Simulation summary

With r2SCAN meta-GGA, we obtain for a threefold-coordinated N with a dangling bond (bonded to three Ga) near SiO2/GaN interfaces on polar GaN faces (0.9 Å into the GaN from interface 2, the N face, (000-1), of GaN against SiO2, total charge 0, reaction: N• + H2 → N-H + H) (remark: one path at one site in one model; not checked against measurements) a reaction energy of -0.35 eV.
Calculations on the vacancy-Si pair (VIn–SiGa) in IGZO (space group P2/m, no. 10) (cation-ordered structure, lowest-energy configuration for each charge state) with DD-r2SCAN (remark: not checked against measurements) yield an Ω_rel for q = -1 with E_F at the valence-band maximum of -1.9 Å³ and a relaxation volume in charge state -1 with the Fermi level at the conduction band minimum of -5.6 Å³.
Calculations on the transition state of the gas-phase reaction RuO4 + cyclo[NHSiH2NHSiH2] → RuO3(cyclo[NSiH2NHSiH2])(OH) (singlet path; second reactant: a molecular model of a silazane ring of two Si; surface modeled: silicon nitride) with ωB97X-D3(BJ) (remark: spin-contaminated) yield a breaking hydrogen–nitrogen bond distance of 1.33 angstrom, a Mayer bond order for the H-N bond being cleaved of 0.36, a forming Ru–N bond length of 2.19 angstrom, a Mayer bond order of the forming Ru-N bond of 0.61, a forming H–O bond length of 1.17 angstrom and a Mayer bond order of the forming H-O bond of 0.57.
Calculations on interstitial Pt in alpha-quartz SiO2 (space group P3221) (charge -1, spin 1/2, about C1 symmetry, nucleus: Pt with 1 Si at 2.20 Å and 2 O at 2.34 to 2.35 Å, part of the defect and with the most spin) with DD-PBE0 on HSE06 geometries (remark: transition-metal guests' couplings missed their lab check; this charge is never the stable one; the orbital term is left out, and may be large) yield a ¹⁹⁵Pt dipolar hyperfine constant A_dip (A_∥ = A_iso + 2A_dip) of 129 MHz.